Simulation summary

LuThRh8B8 (space group P-4m2) by r²SCAN → shear modulus 98.1 GPa, Young's modulus 260 GPa
antiperovskite Ba₃SnO by r²SCAN → shear modulus 28 GPa, Young's modulus 68 GPa